DFT results

orthorhombic CaCe3Se2S2 (Cmmm), periodic 1/1 multilayer by PET-OMat-S (machine-learned potential) => V/N 24.9 A^3/atom